First-principles data

## beta-Si3N4 (P6_3/m), P_Si defect, charge -2, spin 1/2, about C1 symmetry
DD-PBE0 on HSE06 geometries results
remark: this charge is never the stable one
integrated spin density summed over all N sites: 0.32 electrons
integrated spin density summed over all P sites: 0.57 electrons
integrated spin density summed over all Si sites: 0.11 electrons

## saturated AlN(10-10) with one Al–NH2 bond per topmost Al and one N–H bond per topmost N, band of the antisymmetric N-H stretch of NH2 bonded to Al and Hf (one mode per cell) at the reacting site after the step N-H* + HfCl4 → N-HfCl3* + HCl, 0.9 nm² cell
r²SCAN+rVV10 results
remark: noisy force constants; the product may have lower forms
bond-projected interatomic force constant in Cartesian coordinates: 39.0 eV/Å²

## isolated Y⁰–La⁰ atom pair, lowest electronic state found, relative to the separate atoms
scalar-relativistic PBE0 results
remark: not checked against measurements
E_int at R = 0.8 Å: 622.0 eV
E_int at R = 0.9 Å: 399.7 eV
E_int at R = 1 Å: 266.0 eV
E_int at R = 1.1 Å: 179.8 eV
E_int at R = 1.2 Å: 121.4 eV
E_int at R = 1.3 Å: 82.60 eV

## anatase TiO2 with 1 Sc for Ti and 1 F for O in 16 formula units, lowest arrangement found, stress-free, space group Pmm2, the ideal anatase cell's axes a ≤ b
LDA results
remark: the same calculation in r2SCAN+rVV10 missed its lab check
ω_soft (E ∥ a): 248 cm⁻¹
b-axis soft-mode frequency: 171 cm⁻¹
soft-mode frequency along the c axis: 331 cm⁻¹
soft-mode fraction of the ionic dielectric tensor component ε_ion,aa: 0.55
soft-mode fraction of the ionic dielectric constant along b: 0.18
soft-mode fraction of the ionic dielectric constant along c: 0.38

## oxygen vacancy in amorphous In–Ga–Zn–O (In:Ga:Zn = 1:2:1), mean over sites
DD-PBE0 + transition-state theory with r²SCAN prefactors results
remark: a learned potential made the glass; not checked against measurements; in r2SCAN it would probably ionise first at most sites; a larger cell would probably lower r2SCAN's barrier at some sites
lg(k/s⁻¹) of lowest-barrier vacancy hopping at 100 °C in charge state 0: -11.2
lg(k/s⁻¹) of lowest-barrier vacancy hopping at 250 °C in charge state 0: -4.0
lg(k/s⁻¹) of lowest-barrier vacancy hopping at 400 °C in charge state 0: 0.0

## tetragonal rutile SnO2, Mg_Sn defect, charge +1, spin 3/2, about Cs symmetry, nucleus: Sn with 6 O at 2.00 to 2.18 Å, 2.18 Å from the atom with the most spin, mean of 2 alike
r²SCAN on HSE06 geometries results
remark: a lower, rearranged state exists; the ground state is unsure
Voronoi atomic spin population ρ: -0.008 electrons

## GaN (0001) face covered with adsorbed hydrogen, neutral Si atom on Ga's site, H on three top atoms in four, 1.05 nm² cell
RPBE//r²SCAN+rVV10 results
remark: r2SCAN+rVV10 missed its lab check; the polar slab has an unscreened field; the reference has a trapped carrier, so it depends on that one's depth
segregation energy from the fifth atomic layer to the top atomic layer (a covered site) (negative if favourable): -0.43 eV
segregation energy from the fifth atomic layer to the top atomic layer (a threefold site) (negative if favourable): -0.05 eV
segregation energy from the fifth to the third atomic layer (negative if favorable): -0.44 eV

## gas-phase dissociative electron attachment e⁻ + GePhCl3 → GeCl3⁻ + Ph
r²SCAN-D4//ωB97X-D3(BJ) results
remark: not checked against measurements
thermochemical onset at 0 K: -0.30 eV

## an O vacancy near the interface of amorphous Al2O3 on bixbyite In2O3(001), 5.2 Å into the amorphous Al2O3 from interface 1, total charge 0, reaction: the O vacancy + H2 → 2 H on its cations
HISS results
remark: one path at one site in one model; not checked against measurements
energy change from the isolated neutral site and gaseous H2 to the initial state: 0.64 eV
saddle-point energy relative to the neutral site and H2 at infinite separation: 1.43 eV
energy of the reaction-path end point relative to the neutral site and H2 at infinite separation: -1.02 eV

## diamond-structure Si (Fd-3m) in which Ge replaces 1.56% of the atoms (N_Ge = 7.7×10²⁰ cm⁻³), periodic array of neutral dopants, at the undoped r2SCAN lattice, site symmetry -43m
r2SCAN results
remark: not checked against measurements
average distance from Ge to its nearest neighbors: 2.392 angstrom
off-site displacement of the germanium atom: 0.00 angstrom
average first-shell distance around the replaced atom in the undoped lattice: 2.357 angstrom

## one Mo atom on a free-standing trigonal-prismatic (1H) WS2 monolayer with two adjacent S top-bottom pairs missing, at its deepest site
r²SCAN+rVV10 results
Hirshfeld magnetic moment of Mo: 0.00 μB
total magnetic moment: 0 μB

## BO adsorbed on Si-terminated C54-TiSi2(111)
RPBE//rev-vdW-DF2 results
remark: the same calculation in rev-vdW-DF2 missed its lab check
formation energy relative to BH3(g), H2O(g) and H2(g): -1.12 eV